Simulation summary

Sc2ZnGeN4 (I-4) was studied in DFT-PBEsol, where its ΔHf equals -0.95 eV/atom.
TlNaSeS2 (Cc, monoclinic) was studied in DFT-PBEsol, where its ΔHf equals -0.41 eV/atom.
Within DFT (LDA), Hg3Cd3Se2S4 (Cm, monoclinic) (remark: doubtful: it includes the strain energy of another functional's geometry) is found to have a ΔHf of -0.40 eV/atom.
Within MS2, Ba4SeSH4 (Cmmm, orthorhombic) (remark: doubtful: it includes the strain energy of another functional's geometry) is found to have a ΔHf of -1.22 eV/atom.
Within SevenNet-l3i5 (machine-learned potential), Ni2ScSi2 (I4/mmm, tetragonal) is found to have a ΔHf of -0.81 eV/atom.
Within DFT-r2SCAN, Cu2SnSSe2 (Cmc21) is found to have a ΔHf of -0.35 eV/atom.
Within DFT-PBEsol, ZnCdMg2Te4 (P-4m2, tetragonal) is found to have a ΔHf of -0.59 eV/atom.
HgCuAgSiS4 (I-4, tetragonal) was studied in DFT-r2SCAN, where its ΔHf equals -0.47 eV/atom.
MgCs2GeTe4 (I-42m, tetragonal) was studied in SCAN (remark: doubtful: it includes the strain energy of another functional's geometry), where its ΔHf equals -0.83 eV/atom.
Within PET-OMAD-S (machine-learned potential), In4Ga2N3As3 (P3m1) is found to have a ΔHf of 0.03 eV/atom.
Within BLYP+D3(BJ)+SOC, IrCdNaH6 (F-43m, cubic) is found to have a ΔHf of -0.19 eV/atom.
Zn2MgS3 (Immm, orthorhombic) was studied in DFT-PBEsol, where its ΔHf equals -0.86 eV/atom.